First-principles data

β-GaSe (P63/mmc), +2% biaxial strain in the (0001) plane | PBE+D3(BJ) | strain energy per atom 6.261 meV/atom | mean biaxial stress (tension positive) 2.059 GPa
fluorite-type CoSi₂, +2% uniaxial deformation along [111], cell otherwise fixed | SevenNet-0 (machine-learned potential) | strain energy per atom 2.716 meV/atom | axial stress under uniaxial loading (tensile positive) 3.422 GPa
ordered Sn₀.₁₂₅Si₀.₈₇₅C (No. 156), -2% strain applied along the [0001] axis | PBE+D3 | strain energy per atom 7.129 meV/atom | axial stress under uniaxial loading (tensile positive) -10.37 GPa
ordered W₀.₅Mo₀.₅SSe (No. 8), [010]–[001] shear strain: +3.6% | GFN1-xTB (tight binding) (remark: doubtful: it relaxed to a cell whose proportions differ from the given one's by over 8%) | strain energy per atom 5.042 meV/atom | σ_shear 2.509 GPa
Ga2AlN2P (P3m1), -0.75% biaxial strain in the (0001) plane | PET-MAD-S 1.6 (machine-learned potential) | strain energy per atom 1.174 meV/atom | mean biaxial stress (tension positive) -1.901 GPa
Ba2Si (Fm-3m), -1.5% biaxial strain in the (001) plane | GGA-PBEsol | strain energy per atom 3.401 meV/atom | mean biaxial stress (tension positive) -0.868 GPa
ordered Ga₀.₅Al₀.₅N (No. 156), -3% equibiaxial strain in (0001) | PET-OMat-S (machine-learned potential) | strain energy per atom 28.70 meV/atom | mean biaxial stress (tension positive) -14.37 GPa
orthorhombic PtGe, [001]–[010] shear strain: +6.75% | SevenNet-l3i5 (machine-learned potential) | strain energy per atom 5.910 meV/atom | σ_shear 1.633 GPa
PbSnSi₂Ge₄ (No. 82), -2% equibiaxial strain in (001) | GGA-PBEsol | strain energy per atom 7.009 meV/atom | mean biaxial stress (tension positive) -2.252 GPa
21R-SiC, under biaxial strain of +1.5% in the (112̄0) plane, other dimensions fixed | PET-OMAD-S+D3(BJ) (machine-learned potential) | strain energy per atom 7.899 meV/atom | mean biaxial stress (tension positive) 8.051 GPa
Ge₄Si₃ (No. 160), -1.2% equibiaxial strain in (0001) | PET-MAD-S 1.6 (machine-learned potential) | strain energy per atom 3.484 meV/atom | mean biaxial stress (tension positive) -2.178 GPa
barium zirconium telluride Ba₂ZrTe₄ (No. 139), -2.4% equibiaxial strain in (001) | GGA-PBE | strain energy per atom 10.67 meV/atom | mean biaxial stress (tension positive) -1.895 GPa